Calculated properties

rhombohedral Tl3AsSe3 (11-20) surface (#160), d_slab = 9.8 Å by MACE-MPA-0 (machine-learned potential) → surface energy σ 0.2 J/m²
monoclinic Zr2TiSnTe8 (#10), nanosheet, 1 ML by r2SCAN+D3(BJ) → electron work function 5.3 eV